Simulation summary

At the r2SCAN meta-GGA level, a single tantalum impurity atom in ordered W₀.₈₇₅Mo₀.₁₂₅ (Im3̄m) shows a heat of solution of Ta of -0.55 eV, a heat of solution of Ta at saturation of 0.06 eV and a change of volume by one atom of Ta of 1.6 Å³. At the r2SCAN meta-GGA level, a single tantalum impurity atom in Hf₃GaC₂ (P6₃/mmc) shows a heat of solution of Ta of -0.76 eV, a heat of solution of Ta at saturation of -0.11 eV and a change of volume by one atom of Ta of -3.7 Å³. According to r2SCAN meta-GGA, a single tantalum impurity atom in scandium digermanide (Cmcm) has a heat of solution of Ta of -0.62 eV, a heat of solution of Ta at saturation of 0.25 eV, a change of volume by one atom of Ta of -8.8 Å³ and a binding energy of Ta with a vacancy of 0.09 eV. At the r2SCAN meta-GGA level, a single tantalum impurity atom in ScHf₅N₅ (C2/m) shows a heat of solution of Ta of 0.42 eV, a heat of solution of Ta at saturation of 0.42 eV and a change of volume by one atom of Ta of -3.1 Å³. According to r2SCAN meta-GGA, a single tantalum impurity atom in Ti₈CN₄ (P4̄m2) has a heat of solution of Ta of 0.36 eV, a heat of solution of Ta at saturation of 0.47 eV and a change of volume by one atom of Ta of 1.1 Å³. According to r2SCAN meta-GGA, a single tantalum impurity atom in Ti₄BN₂ (Cmcm) has a heat of solution of Ta of -0.07 eV, a heat of solution of Ta at saturation of 0.24 eV and a change of volume by one atom of Ta of 1.7 Å³. According to r2SCAN meta-GGA, a dilute Ta solute in Zr3Ru4Ga (P4/mmm) has a heat of solution of Ta of -1.23 eV, a heat of solution of Ta at saturation of 0.49 eV and a change of volume by one atom of Ta of -3.3 Å³. At the r2SCAN meta-GGA level, a single tantalum impurity atom in Hf₈C₄N (R3̄m) shows a heat of solution of Ta of 0.30 eV, a heat of solution of Ta at saturation of 0.30 eV and a change of volume by one atom of Ta of -3.3 Å³.